First-principles data

We ran r2SCAN on HSE06 geometries on Rh on Hf's site in HfZrO4 (Pc) (polar orthorhombic phase, Hf and Zr in alternate (001) planes, charge 0, spin 1/2, about C1 symmetry, nucleus: Zr with 7 O at 2.08 to 2.30 Å, 3.65 Å from the atom with the most spin) and found that its atomic spin population (Voronoi partitioning) is 0.003 electrons.

When silver in an interstitial position (Ag_i) in 4H-SiC (P6_3mc, #186) (4H polytype, charge 0, spin 1/2, about Cs symmetry, nucleus: Si with 4 C at 1.87 to 1.90 Å and 1 Si at 2.55 Å, 2.55 Å from the atom with the most spin, mean of 2 alike) is calculated with r2SCAN on HSE06 geometries (remark: this charge is never the stable one), the atomic spin population (Voronoi partitioning) is 0.037 electrons.

When Cd on Sn's site in rutile SnO2 (P42/mnm) (charge -1, spin 1/2, about C2h symmetry, nucleus: Cd with 6 O at 2.15 to 2.23 Å, part of the defect, 2.15 Å from the atom with the most spin) is calculated with HSE06 hybrid DFT, the atomic spin population (Voronoi partitioning) is 0.144 electrons, the site-projected net spin of s character (PAW sphere) is -0.018 electrons, the atomic p spin population ρp (PAW sphere) is -0.019 electrons and the integrated d spin density inside the atomic PAW sphere is 0.172 electrons.

We ran DD-PBE0 on HSE06 geometries on gallium-site titanium (TiGa) in zinc blende GaP (F-43m, #216) (charge -1, spin 1, about Td symmetry, nucleus: Ti with 4 P at 2.45 Å, part of the defect and with the most spin) and found that its atomic spin population (Voronoi partitioning) is 1.529 electrons.

We ran r2SCAN on HSE06 geometries on a complex of a gallium-on-arsenic antisite defect and a gallium-on-arsenic antisite defect (GaAs–GaAs) in zinc blende GaAs (charge 0, spin 1, about Cs symmetry, nucleus: Ga with 4 Ga at 2.40 to 2.57 Å, part of the defect and with the most spin, mean of 2 alike) (remark: the ground state is unsure) and found that its atomic spin population (Voronoi partitioning) is 0.232 electrons.

We ran HSE06 hybrid DFT on a complex of hafnium-site tin and hafnium-site tungsten (SnHf–WHf) in monoclinic HfO2 (charge -2, spin 1, about C1 symmetry, nucleus: Hf with 7 O at 2.04 to 2.24 Å, 3.39 Å from the atom with the most spin) and found that its atomic spin population (Voronoi partitioning) is 0.006 electrons and its integrated d spin density inside the atomic PAW sphere is 0.005 electrons.

We ran PBEsol on HSE06 geometries on N on O's site next to Zr on La's site in hexagonal La2O3 (P-3m1) (charge +1, spin 1/2, on the O site with 6 La at a mean 2.73 Å, about C1 symmetry, nucleus: La with 7 O at 2.35 to 2.79 Å, 4.85 Å from the atom with the most spin) (remark: this charge is never the stable one) and found that its atomic spin population (Voronoi partitioning) is 0.003 electrons.

When a complex of oxygen-site nitrogen and an oxygen vacancy (NO–VO) in cubic Y2O3 (Ia-3, #206) (charge 0, spin 1/2, about C1 symmetry, nucleus: Y with 4 O at 2.19 to 2.38 Å and 1 N at 2.20 Å, 3.71 Å from the atom with the most spin) is calculated with PBEsol on HSE06 geometries, the atomic spin population (Voronoi partitioning) is 0.114 electrons.

When chromium on a lattice site (CrGe) in diamond-cubic Ge (at the measured lattice, charge -1, spin 3/2, about C3v symmetry, nucleus: Ge with 4 Ge at 2.42 to 2.45 Å, 4.12 Å from the atom with the most spin, mean of 3 alike) is calculated with r2SCAN on HSE06 geometries (remark: may be spin-contaminated; sensitive to the k-mesh), the atomic spin population (Voronoi partitioning) is 0.015 electrons.

We ran HSE06 hybrid DFT on silicon-site nickel (NiSi) in zinc blende Si0.5Ge0.5 (an ordered alloy, charge -1, spin 1/2, about Cs symmetry, nucleus: Ge with 1 Ni at 2.29 Å and 3 Si at 2.35 to 2.43 Å, 2.29 Å from the atom with the most spin) (remark: not the lowest state that a search found; not HSE06's ground state) and found that its atomic spin population (Voronoi partitioning) is -0.053 electrons, its site-projected net spin of s character (PAW sphere) is -0.006 electrons, its atomic p spin population ρp (PAW sphere) is -0.039 electrons and its integrated d spin density inside the atomic PAW sphere is 0.003 electrons.

When P on In's site next to Si on In's site in zinc-blende InP (F-43m) (charge +2, spin 1/2, about Cs symmetry, nucleus: In with 4 P at 2.54 to 2.63 Å, 6.7 Å from the atom with the most spin) is calculated with r2SCAN on HSE06 geometries, the atomic spin population (Voronoi partitioning) is 0.025 electrons.

We ran DD-PBE0 on HSE06 geometries on a complex of zirconium-site hafnium and zirconium-site titanium (HfZr–TiZr) in monoclinic ZrO2 (P2_1/c, #14) (charge -1, spin 1/2, about C1 symmetry, nucleus: Ti with 7 O at 2.03 to 2.34 Å, part of the defect and with the most spin) and found that its atomic spin population (Voronoi partitioning) is 0.896 electrons.

We ran DD-PBE0 on HSE06 geometries on indium-site tungsten (WIn) in InGaZnO4 (P2/m, #10) (Ga and Zn ordered in rows, charge +2, spin 1/2, on the In site with 6 O at a mean 2.19 Å, about Ci symmetry, nucleus: W with 6 O at 1.92 to 2.04 Å, part of the defect and with the most spin) (remark: sensitive to the k-mesh) and found that its atomic spin population (Voronoi partitioning) is 0.761 electrons.

We ran HSE06 hybrid DFT on aluminum-site vanadium in α-Al2O3 (charge +1, spin 1/2, about C1 symmetry, nucleus: V with 6 O at 1.80 to 2.00 Å, part of the defect and with the most spin) and found that its atomic spin population (Voronoi partitioning) is 0.958 electrons, its site-projected net spin of s character (PAW sphere) is 0.006 electrons, its atomic p spin population ρp (PAW sphere) is 0.009 electrons and its integrated d spin density inside the atomic PAW sphere is 0.949 electrons.

When a complex of oxygen-site sulfur and an oxygen vacancy (SO–VO) in α-quartz SiO2 (P3_221, #154) (charge +1, spin 1/2, about C1 symmetry, nucleus: Si with 2 O at 1.61 to 1.63 Å and 1 S at 2.10 Å, with the most spin) is calculated with DD-PBE0 on HSE06 geometries (remark: this charge is never the stable one), the atomic spin population (Voronoi partitioning) is 0.676 electrons.

We ran HSE06 hybrid DFT on a complex of gallium-site cadmium and gallium-site manganese (CdGa–MnGa) in wurtzite GaN (charge +1, spin 1, about Cs symmetry, nucleus: Cd with 4 N at 2.15 to 2.28 Å, part of the defect, 3.24 Å from the atom with the most spin) and found that its atomic spin population (Voronoi partitioning) is 0.004 electrons, its site-projected net spin of s character (PAW sphere) is 0.003 electrons, its atomic p spin population ρp (PAW sphere) is 0.003 electrons and its integrated d spin density inside the atomic PAW sphere is -0.001 electrons.

When mercury on a lattice site (HgC) in C (Fd-3m, #227) (charge +1, spin 3/2, about Td symmetry, nucleus: Hg with 4 C at 1.94 Å, part of the defect, 1.94 Å from the atom with the most spin) is calculated with r2SCAN on HSE06 geometries, the atomic spin population (Voronoi partitioning) is 0.364 electrons.

We ran HSE06 hybrid DFT on oxygen-site fluorine (FO) in zircon (ZrSiO4) (charge 0, spin 1/2, about Cs symmetry, nucleus: Zr with 8 O at 2.12 to 2.31 Å, 3.63 Å from the atom with the most spin) (remark: this charge is never the stable one) and found that its atomic spin population (Voronoi partitioning) is 0.008 electrons, its site-projected net spin of s character (PAW sphere) is 0.003 electrons and its integrated d spin density inside the atomic PAW sphere is 0.006 electrons.

We ran r2SCAN on HSE06 geometries on gallium-site cadmium (CdGa) in monoclinic Ga2O3 (charge 0, spin 1/2, on the Ga site with 6 O at a mean 2.00 Å, about C1 symmetry, nucleus: Cd with 6 O at 2.11 to 2.26 Å, part of the defect, 2.17 Å from the atom with the most spin) and found that its atomic spin population (Voronoi partitioning) is 0.108 electrons.

When a complex of silicon-site aluminum and oxygen-site fluorine (AlSi–FO) in HfSiO4 (I4_1/amd, #141) (charge -1, spin 1/2, about Cs symmetry, nucleus: O with 1 Si at 1.60 Å and 2 Hf at 2.14 to 2.18 Å, 2.14 Å from the atom with the most spin) is calculated with r2SCAN on HSE06 geometries (remark: this charge is never the stable one), the atomic spin population (Voronoi partitioning) is 0.043 electrons.

When a complex of gold on a lattice site and tellurium on a lattice site (AuSi–TeSi) in Si-I (charge +1, spin 1, about C3v symmetry, nucleus: Au with 3 Si at 2.40 Å and 1 Te at 2.74 Å, part of the defect and with the most spin) is calculated with r2SCAN on HSE06 geometries (remark: the ground state is unsure), the atomic spin population (Voronoi partitioning) is 0.332 electrons.